According to DFT (PBEsol), orthorhombic Ta₂Ti₂Si₃Ge [No. 25] (+2.4% biaxial strain in the (001) plane) has a DOS near EF (about ±0.2 eV) of 0.527 states/eV per atom, a strain energy of 16.58 meV per atom and a mean in-plane stress σ∥ (positive = tensile) of 6.850 GPa. According to optB88-vdW, Cu2InAlTe4 [I-4] (+2.4% uniaxial strain along [110]) has a volume per atom of 29.8 Å3/atom. At the PET-OMat-S (machine-learned potential) level, L12 scandium trialuminide [No. 221] (+0.75% biaxial strain in the (001) plane) (remark: without LO-TO splitting) shows a maximum zone-center phonon frequency (no LO-TO splitting) of 326 cm^-1. According to DFT (PBEsol), a sheet of MoTe2 (+3% uniaxial strain in its plane, at right angles to a shortest lattice vector) has an electron affinity of 3.82 eV.